Formula & Case & Method & Remark & Most stable charge state for E$_{F}$ at the valence band maximum of monolayer WS$_{2}$ [e] & net charge of the most stable defect state when the Fermi level is aligned with the CBM of the WS$_{2}$ monolayer [e] \\
\hline
S_O near the a-HfO$_{2}$/monolayer WS$_{2}$ interface & d = 1.3 Å from interface 1 into a-HfO$_{2}$, local coordination 3 × Hf & HSE06+D3(BJ) & one site in one model; shallow levels aren't counted; includes a wider rearrangement of the stack & 2 & 0.00 \\